DFT (r2SCAN) gives hydrogen interstitial defect in amorphous In-Sn-Zn oxide of metal composition In:Sn:Zn = 3:1:2 (charge +1, as a hydroxyl whose O is bonded to Zn at 2.10 Å, In at 2.23 Å, Sn at 2.28 Å, with the next O 2.22 Å from H) (remark: a learned potential made the glass; this method's wavenumbers just missed their lab check) a harmonic O-H stretching frequency of 3538 cm^-1, an O–H distance of 0.978 angstrom and a net charge on H by Bader partitioning of 0.61 e. DFT (r2SCAN) predicts that an O atom (bonded to 1 In, 1 Ga and 2 Zn; 3.01 Å from the defect) at interstitial H (charge -1; as H on metal; nearest metals In at 1.9 Å, In at 2.1 Å, Ga at 3.1 Å, Ga at 3.1 Å and Zn at 3.4 Å) in amorphous InGaZnO4 of low density (5.24 g/cm³) (remark: not checked against measurements; a learned potential made the glass; usually not the lowest form at this charge; without the cell's charged background, about 0.2 eV higher per unit of positive charge; with the core hole its sign may differ) has an initial-state O 1s core-level binding energy shift relative to the O average in the defect-free film of 0.15 eV and a defect-induced initial-state shift in the O 1s binding energy of the same atom of -0.12 eV.